First-principles data

When the TiO$_{2}$(112) (I4$_{1}$/amd)/GaP(110) heterojunction, lattice match 2 is calculated with r2SCAN+rVV10 with HSE06 band edges, the valence band lineup (TiO$_{2}$ measured from GaP) is -3.01 eV and the conduction band lineup (TiO$_{2}$ measured from GaP) is -1.63 eV. We ran r2SCAN+rVV10 on Pnma BiF3(101) on R-3m KLuS2(0001) and found that its work of separation is 0.757 J m-2, its shortest film–substrate distance is 2.55 Å and its interface dipole barrier is 5.24 eV. When ZnGa$_{2}$O$_{4}$(100) with a VTc(100) overlayer, lattice match 2 is calculated with r2SCAN+rVV10, the shortest film–substrate distance is 1.86 Å and the interface dipole barrier is -1.70 eV. We ran r2SCAN+rVV10 with HSE06 band edges on HoRh(111) on hexagonal BN(0001) (remark: this method failed a lab check: a barrier's change between two metals on one substrate; 4f levels left out) and found that its barrier height Φ$_{Bn}$ is 2.14 eV and its barrier height Φ$_{Bp}$ is 3.38 eV.